Calculated properties

crystal  case  theory  remark  result
interstitial O atom close to the interface of amorphous HfO<sub>2</sub> with single-layer MoS<sub>2</sub>  0.1 Å into the monolayer MoS2 from interface 1, bonded to 1 S at charge 0, bonded to 1 H + 1 Hf at charge -2, Fermi level at the VBM of monolayer MoS2, against O2 molecules  HISS  one site in one model; not checked against measurements  formation energy (charge 0) -0.65 eV
gaseous Zr(GeH3)Cl3  name: trichloro(germyl)zirconium  B2GP-PLYP-D3(BJ)//ωB97X-D3(BJ)  not checked against measurements  adiabatic ionization energy (the cation is rearranged) 8.82 eV
reaction Ru(Me-amd)2(CO)2* → Ru(CH3NC(CH3)NCH2)(Me-amd)(CO)2* + H* on Ru(10-15) precovered with 5.9 NH per nm²  1.69 nm² cell, Me-amd: N,N'-dimethylacetamidinate  harmonic transition-state theory on optB88-vdW//rev-vdW-DF2  the same calculation in rev-vdW-DF2 missed its lab check on clean surfaces' barriers; the layer rearranges into a higher form than its reference, and a lower one may exist; the search may have missed a lower arrangement of the layer; may be too fast, as any rise to the separated fragments isn't counted  log10 of the forward rate constant in s⁻¹ (200 °C) 6.9; log10 of the forward rate constant in s⁻¹ (300 °C) 8.0; log10 of the forward rate constant in s⁻¹ (400 °C) 8.9; log10 of the reaction probability per collision from the gas (300 °C, if the layer doesn't block it) 0.0
orthorhombic Sb<sub>2</sub>Se<sub>3</sub>  Ru at an interstitial site (Ru<sub>i</sub>)  HSE06  a lower state may be missing; less sure for a partly filled d or f shell; this method missed its lab check  transition level above valence band (+3/+2) 0.34 eV; transition level below conduction band (+3/+2) 1.10 eV; transition level above valence band (+2/-2) 1.05 eV; transition level below conduction band (+2/-2) 0.39 eV